* tetragonal SnO: DFT-LDA density of states within about 0.2 eV of the Fermi energy 0.049 states/eV per atom